Computed values

We ran r2SCAN meta-GGA on RuCu2Al6 (No. 164) and found that its mean density of states in a window of roughly ±0.4 eV centred on EF is 0.372 states/eV per atom.